Computed values

formula & case & functional & remark & result \\
\hline
N in-diffusion at the ferromagnetic Co(0001) surface & weakest-bound N_ads of 5 per cell (10.5 atoms nm⁻²), starting in the first 2.15 Å below the surface and ending 2.15–4.3 Å below it, both at minimum-energy sites, coadsorbates staying on the surface & RPBE + harmonic transition-state theory on rescaled rev-vdW-DF2 geometries and vibrations & not checked against measurements; metastable, as a structure with another adatom moved lies lower & log₁₀ rate constant (s⁻¹) at 200 °C 0.0; log₁₀ rate constant (s⁻¹) at 300 °C 2.3; log₁₀ rate constant (s⁻¹) at 400 °C 3.9 \\
diffusion of subsurface F toward the Al-terminated Al3Ti(110) surface & 1.4 F nm⁻², initial state: lowest-energy site 2.15–5 Å deep, final state: lowest-energy site ≤ 2.15 Å deep & r²SCAN+rVV10 + harmonic transition-state theory on rescaled rev-vdW-DF2 geometries and vibrations & not checked against measurements; almost no barrier, so only a formal rate & log₁₀ rate constant (s⁻¹) at 200 °C 12.3; log₁₀ rate constant (s⁻¹) at 300 °C 12.4; log₁₀ rate constant (s⁻¹) at 400 °C 12.5 \\
outward O diffusion at stepped Ir(211) & 4 O adatoms per cell (5.5 per nm²), the least tightly bound one going from its lowest-energy absorbed state 2.15–4.3 Å deep to the lowest-energy one up to 2.15 Å deep, the rest staying on the surface & BEEF-vdW + harmonic transition-state theory on rescaled rev-vdW-DF2 geometries and vibrations & not checked against measurements & log₁₀ rate constant (s⁻¹) at 200 °C -7.0; log₁₀ rate constant (s⁻¹) at 300 °C -3.5; log₁₀ rate constant (s⁻¹) at 400 °C -1.0 \\
hydrogen ingress at the (111) face of platinum & weakest-bound H, 10.6/nm² coverage (5 per cell), rest still adsorbed on the surface, transfer from the most stable site 0–2.15 Å deep to the most stable site 2.15–4.3 Å deep, no tunneling correction & RPBE + harmonic transition-state theory on rescaled rev-vdW-DF2 geometries and vibrations & not checked against measurements & log₁₀ rate constant (s⁻¹) at 200 °C 10.3; log₁₀ rate constant (s⁻¹) at 300 °C 10.7; log₁₀ rate constant (s⁻¹) at 400 °C 11.1 \\
boron ingress at the (110) face of rhodium & B areal density 1.6 nm⁻², from the energetically preferred site in the top 2.15 Å to that 2.15–4.3 Å below the surface & RPBE + harmonic transition-state theory on rescaled rev-vdW-DF2 geometries and vibrations & not checked against measurements; a host atom moved far off its site & log₁₀ rate constant (s⁻¹) at 200 °C -8.0; log₁₀ rate constant (s⁻¹) at 300 °C -4.4; log₁₀ rate constant (s⁻¹) at 400 °C -1.9 \\
N diffusion into the Si-terminated PtSi(011) surface & b<a<c axes, N at 1.3 atoms per nm², from the minimum-energy site in the 0–2.37 Å depth range to the minimum-energy site in the 2.37–4.73 Å depth range & rev-vdW-DF2 + harmonic transition-state theory & not checked against measurements; a whole plane shifted sideways, so it may depend on the slab's size & log₁₀ rate constant (s⁻¹) at 200 °C -0.1; log₁₀ rate constant (s⁻¹) at 300 °C 2.2; log₁₀ rate constant (s⁻¹) at 400 °C 3.8 \\
inward diffusion of O on Mo/Si-terminated MoSi2 (110) (tetragonal) & 1.9 oxygen atoms nm⁻², surface to subsurface (depth ≤ 2.15 Å), most stable site in each region & BEEF-vdW + harmonic transition-state theory on rescaled rev-vdW-DF2 geometries and vibrations & not checked against measurements & log₁₀ rate constant (s⁻¹) at 200 °C -11.8; log₁₀ rate constant (s⁻¹) at 300 °C -7.4; log₁₀ rate constant (s⁻¹) at 400 °C -4.3 \\
Si32C16O48H32 model of organosilicate glass (SiCOH) in which one bridge in four is CH2 & reaction Si-O + H2S → Si-SH + H-O of one molecule with one Si-O bond, attack on Si bonded to 3 O and 1 C, cleaving one typical 1.62 Å bond to O that bridges 2 Si at 133° & transition-state theory on r²SCAN+rVV10 & not checked against measurements; the glass is a bond-switching model; may be several orders of magnitude too high; the attacked bond doesn't fully break; no tunnelling or back reaction & log10 of the rate constant in s⁻¹ from the pre-reaction complex at 25 °C -37.7; log10 of the number of reactions per bond per second at 25 °C when equilibrated with the gas at 1 bar -37.7 \\
outward O diffusion at Pd(111) & 6 O adatoms per cell (10.1 per nm²), the least tightly bound one going from its lowest-energy absorbed state 2.15–4.3 Å deep to the lowest-energy one up to 2.15 Å deep, the rest staying on the surface & BEEF-vdW + harmonic transition-state theory on rescaled rev-vdW-DF2 geometries and vibrations & not checked against measurements; the saddle leads to a state with another adatom moved & log₁₀ rate constant (s⁻¹) at 200 °C 9.0; log₁₀ rate constant (s⁻¹) at 300 °C 9.8; log₁₀ rate constant (s⁻¹) at 400 °C 10.3 \\
outward H diffusion at Mo(111) & H coverage 1.9 atoms/nm², from the most stable site at 2.15–4.3 Å depth to the most stable subsurface site up to 2.15 Å deep, tunneling neglected & rev-vdW-DF2 + harmonic transition-state theory & this method missed its lab check & log₁₀ rate constant (s⁻¹) at 200 °C 10.8; log₁₀ rate constant (s⁻¹) at 300 °C 11.2; log₁₀ rate constant (s⁻¹) at 400 °C 11.6 \\
hydrogenated a-SiC containing 42 atom % H (Si40C44H60 supercell) & reaction Si-CH3 + HBr → Si-Br + CH4 of one molecule with one Si-CH3 bond, at a representative 1.89 Å Si–C bond, with the attacked Si coordinated by 4 C, and the leaving C by 3 H and 1 Si at 111°, 111° and 112° to that bond & transition-state theory on r²SCAN+rVV10 & not checked against measurements; the glass is a bond-switching model; may be several orders of magnitude too high; no tunnelling or back reaction & log10 of the rate constant in s⁻¹ from the pre-reaction complex at 25 °C 0.8; log10 of the number of reactions per bond per second at 25 °C when equilibrated with the gas at 1 bar -21.7 \\
InGaZnO4 in the amorphous state & reaction Zn-O + H2S → Zn-SH + H-O of one molecule with one Zn-O bond, at one 1.97 Å bond picked for a low transition state and for a low product, with the attacked Zn bonded to 4 O, and the leaving O to 2 Zn and 2 In at angles of 84°, 113° and 166° to the bond & transition-state theory on r²SCAN+rVV10 & not checked against measurements; a learned potential made the glass; other bonds change too; the search is unsure in glasses with a metal; includes the molecule's move from another atom, where it may react more easily; the attacked bond doesn't fully break; no tunnelling or back reaction & log10 of the rate constant in s⁻¹ from the pre-reaction complex at 400 °C 11.9; log10 of the rate constant in s⁻¹ from the pre-reaction complex at 900 °C 12.3 \\
amorphous SiBCN with 8 at.% H (Si28B24N54C8H10 model) & reaction Si-C + CH3OH → Si-OCH3 + H-C of one molecule with one Si-C bond, scission of one 1.93 Å bond chosen for its low-lying transition state, with 3 N and 1 C around the attacked silicon and 2 B and 2 Si around the leaving carbon, whose other bonds lie 95°, 112° and 129° from it & transition-state theory on r²SCAN+rVV10 & not checked against measurements; the glass is a bond-switching model; this glass's gap and easiest reactions may be those of defects; may be several orders of magnitude too high; no tunnelling or back reaction & log10 of the rate constant in s⁻¹ from the pre-reaction complex at 25 °C -6.6; log10 of the number of reactions per bond per second at 25 °C when equilibrated with the gas at 1 bar -12.0 \\
inward diffusion of O at the Si-terminated TaSi2(10-12) surface & the most weakly bound atom of an adsorbed layer of 9.8 O atoms/nm² (10 per cell), with the others left on the surface, from its most stable site up to 2.15 Å deep to that 2.15 to 4.3 Å deep & rev-vdW-DF2 + harmonic transition-state theory & not checked against measurements; the saddle leads to a state with a displaced host atom & log₁₀ rate constant (s⁻¹) at 200 °C -27.8; log₁₀ rate constant (s⁻¹) at 300 °C -20.7; log₁₀ rate constant (s⁻¹) at 400 °C -15.7 \\
inward diffusion of B at the ferromagnetic Ni(111) surface & 2.1 B atoms/nm², from its most stable site on the surface to that up to 2.15 Å deep & RPBE + harmonic transition-state theory on rescaled rev-vdW-DF2 geometries and vibrations & not checked against measurements & log₁₀ rate constant (s⁻¹) at 200 °C 4.4; log₁₀ rate constant (s⁻¹) at 300 °C 5.9; log₁₀ rate constant (s⁻¹) at 400 °C 7.0 \\
Cl diffusion into the Al/Ni-terminated NiAl(110) surface & 1.4 Cl atoms/nm² coverage, out of the favoured surface site into the favoured site 2.15 to 4.3 Å below the surface & BEEF-vdW + harmonic transition-state theory on rescaled rev-vdW-DF2 geometries and vibrations & not checked against measurements; the saddle leads to a state with a displaced host atom & log₁₀ rate constant (s⁻¹) at 200 °C -60.5; log₁₀ rate constant (s⁻¹) at 300 °C -47.8; log₁₀ rate constant (s⁻¹) at 400 °C -39.0 \\
inward diffusion of N at the Si/Ti-terminated TiSi(210) surface & axes b < c < a, the most weakly bound atom of an adsorbed layer of 5.1 N atoms/nm² (5 per cell), with the others left on the surface, from its most stable site up to 2.15 Å deep to that 2.15 to 4.3 Å deep & r²SCAN+rVV10 + harmonic transition-state theory on rescaled rev-vdW-DF2 geometries and vibrations & not checked against measurements & log₁₀ rate constant (s⁻¹) at 200 °C -5.9; log₁₀ rate constant (s⁻¹) at 300 °C -2.6; log₁₀ rate constant (s⁻¹) at 400 °C -0.3 \\
amorphous SiOCN with 11% H (modelled as Si40O40N18C10H14) & reaction Si-O + CH3OH → Si-OCH3 + H-O of one molecule with one Si-O bond, at one 1.68 Å bond picked for a low product, with the attacked Si bonded to 2 O, 1 N and 1 C, and the leaving O to 2 Si at an angle of 153° to the bond & transition-state theory on r²SCAN+rVV10 & not checked against measurements; the glass is a bond-switching model; may be several orders of magnitude too high; no tunnelling or back reaction & log10 of the rate constant in s⁻¹ from the pre-reaction complex at 25 °C -12.3; log10 of the number of reactions per bond per second at 25 °C when equilibrated with the gas at 1 bar -12.3 \\
boron ingress at the (100) face of copper & 1.7 boron atoms nm⁻², surface to subsurface (depth ≤ 2.15 Å), most stable site in each region & r²SCAN+rVV10 + harmonic transition-state theory on rescaled rev-vdW-DF2 geometries and vibrations & not checked against measurements & log₁₀ rate constant (s⁻¹) at 200 °C 6.2; log₁₀ rate constant (s⁻¹) at 300 °C 7.4; log₁₀ rate constant (s⁻¹) at 400 °C 8.2 \\
C penetration into MnP-type RhSi through its Si-terminated (011) surface & b < a < c convention, C at 1.3 atoms/nm², from its ground-state adsorption site into its ground-state site within 2.15 Å & RPBE + harmonic transition-state theory on rescaled rev-vdW-DF2 geometries and vibrations & not checked against measurements; a lower route may have been missed & log₁₀ rate constant (s⁻¹) at 200 °C -4.5; log₁₀ rate constant (s⁻¹) at 300 °C -1.4; log₁₀ rate constant (s⁻¹) at 400 °C 0.7 \\
outward O diffusion at Ru(10-10) & 10 O adatoms per cell (14.4 per nm²), the least tightly bound one going from its lowest-energy absorbed state 2.15–4.3 Å deep to the lowest-energy one up to 2.15 Å deep, the rest staying on the surface & rev-vdW-DF2 + harmonic transition-state theory & not checked against measurements & log₁₀ rate constant (s⁻¹) at 200 °C -0.9; log₁₀ rate constant (s⁻¹) at 300 °C 1.5; log₁₀ rate constant (s⁻¹) at 400 °C 3.3 \\
H diffusion into the Al/Ru-terminated RuAl(110) surface & 1.3 H/nm², most stable subsurface site at depth ≤ 2.15 Å → most stable site at depth 2.15–4.3 Å, no tunneling correction & RPBE + harmonic transition-state theory on rescaled rev-vdW-DF2 geometries and vibrations & not checked against measurements & log₁₀ rate constant (s⁻¹) at 200 °C 10.6; log₁₀ rate constant (s⁻¹) at 300 °C 11.0; log₁₀ rate constant (s⁻¹) at 400 °C 11.4 \\
SiOₓ glass (x = 1.75, simulated as Si40O70) & reaction Si-O + HBr → Si-Br + H-O of one molecule with one Si-O bond, a single typical 1.63 Å bond between the attacked Si (bound to 4 O) and the leaving O (bound to 2 Si, bond angle 137°) & transition-state theory on r²SCAN+rVV10 & not checked against measurements; the glass is a bond-switching model; may be several orders of magnitude too high; rough, as the saddle's unstable mode wasn't resolved; no tunnelling or back reaction & log10 of the rate constant in s⁻¹ from the pre-reaction complex at 25 °C -17.2; log10 of the number of reactions per bond per second at 25 °C when equilibrated with the gas at 1 bar -22.6 \\
diffusion of subsurface N toward the Si-terminated ZrSi2(021) surface & c < a < b setting, N overlayer of 9.8 nm⁻² (6/cell), least-bound adatom moving from its lowest-energy site at 2.58–5.16 Å depth to its lowest-energy site at ≤ 2.58 Å, the rest remaining on the surface & BEEF-vdW + harmonic transition-state theory on rescaled rev-vdW-DF2 geometries and vibrations & not checked against measurements; the layer reconstructs the surface, and other reconstructions may be lower & log₁₀ rate constant (s⁻¹) at 200 °C 7.6; log₁₀ rate constant (s⁻¹) at 300 °C 8.6; log₁₀ rate constant (s⁻¹) at 400 °C 9.3 \\